Simulation summary

According to RPA@r2SCAN, Sr2SnP2 (space group Immm) has an energy of formation of -0.8 eV/atom.
According to r2SCAN, CaZnBiSb (space group I4/mmm) ((100)-plane biaxial strain: -0.5%) has a density of states within about 0.2 eV of the Fermi level of 0.123 states/eV per atom, an energy relative to the unstrained cell of 0.291 meV/atom and a mean in-plane stress, positive in tension of -0.343 GPa.
At the revTPSS level, Sr3NiSb2O9 (space group P-3m1) shows a largest spin moment on one atom of 1.616 μB.
According to PET-OMat-S (machine-learned potential), Cu2ZnTiS2Se2 (space group P1) has an energy of formation of -0.7 eV/atom.
At the PET-OMat-S (machine-learned potential) level, Cr2Fe (space group Cmcm) shows a volume of 11 Å³/atom.
According to r2SCAN, Pd4Cu3Sn2 (space group C2/m) ((100)-plane biaxial strain: +1%) has a calculated band gap of 0.0 eV.
At the HSE06 level, IrIn2BiO8 (space group Cmmm) ((001)-plane biaxial strain: +1.6%) shows a largest spin moment on one atom of 1.214 μB.
According to rVV10, C24H15F6O8SbS8 (space group P-1) has a shear modulus (Hill average) of 6.96 GPa, a Young's modulus (Hill average) of 18.63 GPa and a Poisson's ratio (Hill average) of 0.338.
According to r2SCAN, YAu2Zn5 (space group Immm) ((001)-plane biaxial strain: +0.75%) has a density of states within about 0.2 eV of the Fermi level of 0.349 states/eV per atom, an energy relative to the unstrained cell of 0.712 meV/atom and a mean in-plane stress, positive in tension of 0.763 GPa.
According to PBEsol, Sr2Pd2Ag (space group C2/c) has an elastic Debye temperature of 209.8 K.
According to PBEsol, Fe2NiZnN (space group P4/mmm) has an elastic constant C13 of 121.6 GPa, an elastic constant C33 of 363.4 GPa, an elastic constant C44 of 82.97 GPa, a largest spin moment on one atom of 1.821 μB, a Poisson's ratio (Hill average) of 0.293 and a longitudinal speed of sound in a polycrystal of 6.372 km/s.
According to HSE06, Ca3Cu2Cd2P4 (space group P-3m1) (same cell size and shape as Ca3Cu2Zn2P4) has a calculated smallest direct gap of 1.369 eV.
According to PET-OMAD-S+D3(BJ) (machine-learned potential), Ag2SnCl6 (space group R-3) (-3% biaxial strain in the (0001) plane, other dimensions held) has an energy relative to the unstrained cell of 9.260 meV/atom and a mean in-plane stress, positive in tension of -2.350 GPa.
At the r2SCAN level, MgCd4S3Se2 (space group R3m) shows a mean electron mass of 0.15 m_e.
At the GW (G₀W₀@PBE) level, chalcopyrite LiAlTe2 shows a calculated smallest direct gap of 3.229 eV.
According to SevenNet-l3i5 (machine-learned potential), Ca2LaInCu2Se6 (space group Pm) has a volume of 25 Å³/atom.